[PBEsol] Y3Lu3WO12 (R3): bulk elastic modulus = 157 GPa
[rigid-ion Morse (force field)] ordered Sn0.75Si0.25O2 (Immm): bulk elastic modulus = 226 GPa
[PBEsol] Zr2PtCuAl4 (Amm2): bulk elastic modulus = 137 GPa
[vdW-DF2] CsLi2SeCl (I4mm): bulk elastic modulus = 22 GPa
[PBEsol] GeMoO4 (I41md): bulk elastic modulus = 226 GPa
[PBEsol] MgPSe (Pmn21): bulk elastic modulus = 56 GPa
[LDA] Hf2CN4 (P-3m1): bulk elastic modulus = 192 GPa
[HSE06] Pt-Pd-Ag-Mg compound PtPdAgMg (Pmmm): bulk elastic modulus = 132 GPa
[PBEsol] Al7P4As3 (R3): bulk elastic modulus = 80 GPa
[PET-OMat-S (machine-learned potential)] Co2NiAl3 (C2/m): bulk elastic modulus = 152 GPa
[PBEsol] zirconium titanium bismuth arsenide (Zr3TiBi2As2) (P3m1): bulk elastic modulus = 109 GPa
[PBEsol] Sc6SnSiO2 (Fm-3m): bulk elastic modulus = 115 GPa
[PBEsol] nickel palladium platinum antimonide (Ni2PdPt3Sb6) (R-3): bulk elastic modulus = 132 GPa
[PET-MAD-S 1.6+D3(BJ) (machine-learned potential)] ordered Zn0.25Hg0.75Se (I-42m): bulk elastic modulus = 53 GPa
[PBEsol] Ti3Pt2PdIn2Al (Amm2): bulk elastic modulus = 142 GPa
[SevenNet-l3i5 (machine-learned potential)] Ru-Rh-Ni compound Ru2RhNi (P2/m): bulk elastic modulus = 252 GPa
[PBEsol] barium zirconium tantalum oxide (Ba2ZrTaO6) (P4/mmm): bulk elastic modulus = 177 GPa
[PBEsol] ordered Cs0.75K0.25Au (Pm-3m): bulk elastic modulus = 11 GPa
[PBEsol] hafnium tin oxide (HfSn3O8) (Pmmm): bulk elastic modulus = 200 GPa
[PBEsol] Ga3Al2P3As2 (R3m): bulk elastic modulus = 79 GPa
[PBE0] cesium rubidium lithium fluoride (CsRb2LiF4) (Imm2): bulk elastic modulus = 27 GPa
[PET-OMat-S (machine-learned potential)] In3AlAs2Sb2 (P3m1): bulk elastic modulus = 43 GPa
[GFN1-xTB (tight binding)] In4AlP5 (R3m): bulk elastic modulus = 68 GPa
[Stillinger-Weber (force field)] CdHg3Te3Se (Cm): bulk elastic modulus = 45 GPa